First-principles data

At the optB86b-vdW on r2SCAN geometries level, interstitial W (W_{i}) diffusion in C1 Ta2 [P-3m1, No. 164] (remark: not checked against measurements) shows an Em in the (001) plane of 2.69 eV, an upper bound on the migration barrier for three-dimensional diffusion of 3.25 eV and a highest saddle-point energy along the W diffusion path relative to bulk W of 10.56 eV.
At the r2SCAN+rVV10 level, one tantalum atom on an unsupported, defect-free monolayer of 1T-TiS2 (at the first-order saddle point of the penetration path) shows an out-of-plane distance from the centre plane of the sheet of 0.79 Å, a Bader charge of Ta of 1.56 e, a Hirshfeld atomic spin moment, Ta of 0.02 μ_B, a total spin moment of the cell of 1 μ_B, a closest Ta–S distance of 2.27 Å and a closest Ta–Ti distance of 2.70 Å.
According to r2SCAN + T-matrix and Boltzmann transport, Mg at an interstitial site (Mg_{i}) in c-BP (defects of charge +2 at 1 × 10²⁰ cm⁻³, no scattering by free electrons or holes) (remark: this method missed its lab check on dopants that give free carriers) has a defect contribution to the mean phonon scattering rate at 1.5 THz of 0.049 ns⁻¹, a defect contribution to the mean phonon scattering rate at 2 THz of 0.16 ns⁻¹, a defect contribution to the mean phonon scattering rate at 3 THz of 0.89 ns⁻¹, a defect contribution to the mean phonon scattering rate at 4 THz of 3.4 ns⁻¹, a defect contribution to the mean phonon scattering rate at 6 THz of 31 ns⁻¹ and a defect contribution to the mean phonon scattering rate at 8 THz of 100 ns⁻¹.
At the RPBE//r2SCAN+rVV10 level, the removal of one surface atom as Al(g) on H adsorbed on clean Al(100), coverage 18.9 nm⁻² (cell area 1.27 nm²) (remark: not checked against measurements; an upper bound) shows a removal energy at the easiest site found, with any ligands taken from the surface of 3.25 eV.
According to r2SCAN, Mo on Ga's site in beta-Ga2O3 [C2/m] (in its lowest form at each charge) (remark: not checked against measurements) has a relaxation volume in charge state +3 with the Fermi level at the valence band maximum of 7.5 Å^3, a relaxation volume at charge +3, Fermi level at the bottom of the conduction band of 29.1 Å^3, a ∂E^f/∂ε_biax, (001) plane, tensile ε > 0, q = +3, EF = VBM of -120 meV/% and a slope of defect formation energy vs. tensile strain, uniaxial stress along [100], charge +3, Fermi level at the valence band edge of 2 meV/%.
According to r2SCAN, TaN [Fm-3m] (in tension along [110], other stresses relaxed) (remark: in r2SCAN the structure is unstable, or nearly so, even before it's strained) has a strain energy at 7.5% tensile strain of 28.0 meV atom⁻¹.
According to rev-vdW-DF2, the bond scission of adsorbed Nb(CH3)2Cl that gives Nb(CH3)Cl* and CH3* on the Si-terminated (10-12) surface of NbSi2 has a Nb–C distance in the transition state, breaking bond of 3.30 Å, an absolute value of the transition-state imaginary frequency, frozen slab of 90 1/cm, a net atomic Bader charges summed over the adsorbate in the transition state of -0.18 e and a ZPE(TS) − ZPE(reactant state) of -0.02 eV.
At the r2SCAN+rVV10//rev-vdW-DF2 level, MoCp adsorbed on Mo/Si-terminated tetragonal MoSi2(110) (remark: the same calculation in rev-vdW-DF2 missed its lab check) shows an E_f [reference phases: Mo(s), CH4(g), H2(g)] of 5.65 eV.
According to ωB97M-V//r2SCAN+rVV10, NH3 on amorphous Si2N2O with 1.7 NH2/nm², 3.4 OH/nm² and 3.4 NH/nm² (molecular adsorption, coverage 0.85 nm⁻²) (remark: not checked against measurements; one small patch, and a learned potential made the glass; the surface is metastable, as it has a lower form) has an adsorption energy, defined as E(adsorbate/surface) − E(surface) − E(free adsorbate) of -0.62 eV.
At the ωB97M-V//ωB97X-D3(BJ) level, the gas-phase dissociation CF2ICF2I⁻ (in loosely held pieces) → CF2ICF2⁻ (as loosely held pieces) + I (parent molecule: tetrafluoro-1,2-diiodoethane) (remark: not checked against measurements) shows an energy of dissociation at 0 K of 0.95 eV.
According to rev-vdW-DF2, RuCl(ad) + H(ad) → Ru(ad) + HCl(ad) on Ru(0001) (remark: this method missed its lab check; probably too high; only an estimate, as no saddle converged) has an energy barrier measured from the isolated adsorbed reactants of 1.97 eV.
At the PBE0-D3(BJ)//ωB97X-D3(BJ) level, the gas-phase DEA channel IrBr(CO) + e⁻ → IrBr⁻ + CO (remark: not checked against measurements; a ground state's spin is unsure) shows a thermochemical threshold Eth(0 K) of 0.86 eV.
According to r2SCAN on r2SCAN+rVV10 geometries, a Pca2_1 HfO2 (001) slab in vacuum (6 cation layers) (polar axis [001], 1 HCl added to each side of the 26 Å² surface cell, positive and negative refer to the as-cut polarization) (remark: not checked against measurements; the film left that phase as it relaxed, and what it became depends on the search) has a surface excess energy per unit area relative to the parent crystal and gaseous HCl at 0 K, averaged over both sides of 0.359 J/m2 and an E − E_ref (ref.: bulk monoclinic P21/c with isolated HCl at 0 K) of 159.6 meV per cation.
At the r2SCAN-D4/SMD//B3LYP-D4 with no outer waters level, the aqueous equilibrium [Ag(H2O)5]⁺ + C3H3N2⁻ ⇌ [Ag(C3H4N2)(OH)] + 4 H2O (ligand, in any protonation state: imidazole) (remark: the same calculation in ωB97M-V/SMD missed its lab check; the method's mean absolute error on like measurements is 8.8 log units; a structure keeps a stray imaginary mode) shows a log K for binding at 25 °C of 16.8.
According to r2SCAN, the Σ21 (4-21)[11-2] symmetric tilt grain boundary in fcc Ag (remark: this method missed its lab check) has a specific grain boundary energy of 0.502 J/m2 and an excess volume per unit interface area of 0.28 Å.
According to HSE06 on r2SCAN geometries, a Zn atom (bonded to 4 O; to 5 O without the defect; 2.54 Å from the defect) at an O vacancy holding two H (charge 0; as two H on metals; the missing O was bonded to 3 In and 1 Zn; nearest metals In at 2.0 Å, In at 2.5 Å, Zn at 2.5 Å, In at 2.7 Å and In at 2.8 Å) in amorphous phase of In-Ga-Zn-O with 5:1:3 cation stoichiometry (remark: such values missed their lab check; a learned potential made the glass; includes a lasting rearrangement of the glass) has a C_Q (e²qQ/h) of ⁶⁷Zn of 42.2 MHz.
According to B2GP-PLYP-D3(BJ)//ωB97X-D3(BJ), the gas-phase dissociation tBuCOOH → CH3C(CH2)(CH3)C(O)OH + H (parent molecule: pivalic acid) (remark: not checked against measurements) has a bond strength (BDE, 0 K) of 4.25 eV.
According to r2SCAN-D4/SMD//B3LYP-D4, the oxidation of the Ge–H bond in the SiGe cluster model Ge(SiH3)F2–H by H2O2 in aqueous solution (multistep oxidation in 1 M etchant with 3 extra explicit solvent waters) (remark: this method missed its lab check; in ωB97M-V/SMD it lies below a neighboring minimum, so is no barrier from that side) has a relative Gibbs energy of TS1 (Ge-O bond forming and H transfer, 25 °C, separated reactants taken as zero) of 27.8 kJ/mol.
According to transition-state theory on optB88-vdW//r2SCAN+rVV10, the reaction [C4H7O]* + MoCl5 → Cl* + [C4H7O]MoCl4* at a full inhibitor layer of butanal (bound by butanal → C4H7O* + ½ H2; 5.6 per nm²), less one molecule per cell, on pristine (100) surface of TiN (A = 1.78 nm², P = 10 Pa) (remark: not checked against measurements; an upper limit; with estimated vibrations) has a log10 of the reaction probability per impingement at T = 400 °C of 0.0.
At the HSE06 level, Al-site Fe (Fe_{Al}) in zinc blende AlP [F-43m, No. 216] (remark: less sure for a partly filled d or f shell; this method missed its lab check) shows a transition level ε(0/-) measured from the VBM of 1.18 eV and a transition level ε(0/-) measured down from the CBM of 1.11 eV.
At the RPBE//rev-vdW-DF2 level, the reaction 7 Al(CH3)3(g) + TiI4(g) → Al3Ti(s) + 4 AlI(g) + 21 CH3(g) (remark: this method missed its lab check, putting depositions too far uphill) shows a reaction energy from total electronic energies of 39.50 eV, a ΔrG at 200 °C, pi = 1 bar for every gas of 26.70 eV, a ΔrG at 300 °C, pi = 1 bar for every gas of 24.43 eV and a ΔrG at 400 °C, pi = 1 bar for every gas of 22.19 eV.
At the optB88-vdW//rev-vdW-DF2 level, Co/Si-terminated CoSi(100) with adsorbed SiClF3 (remark: the same calculation in rev-vdW-DF2 missed its lab check on binding energies) shows a Gibbs adsorption energy within the harmonic approximation at 200 °C and 10 Pa of 0.71 eV, a Gibbs adsorption energy within the harmonic approximation at 300 °C and 10 Pa of 0.95 eV and a Gibbs adsorption energy within the harmonic approximation at 400 °C and 10 Pa of 1.18 eV.
According to scalar-relativistic PBE0, a two-atom system of uncharged Ti and V in free space (lowest-energy state found, classical scattering from the repulsive branch, as a function of c.m. collision energy) (remark: not checked against measurements) has a σMT(E = 100 eV) of 2.93 Å², a σMT(E = 300 eV) of 1.80 Å², a σMT(E = 1000 eV) of 0.973 Å² and a σMT(E = 3000 eV) of 0.468 Å².
According to PBEsol (partly with r2SCAN force constants) + T-matrix and Boltzmann transport, Gd on Al's site in alpha-Al2O3 [R-3c] (neutral, 1e20 defects/cm³) (remark: the same calculation in r2SCAN missed its lab check; may not be converged in the phonon mesh) has a phonon thermal conductivity normal to the c-axis at 300 K of 23.6 W m-1 K-1 and a phonon thermal conductivity parallel to the c-axis at T = 300 K of 23.8 W m-1 K-1.